Calculations on trigonal As2 B3 Ga1 Sb2 in P3m1 with SevenNet-0 (machine-learned potential) yield an atomic volume of 18.0 A^3/atom.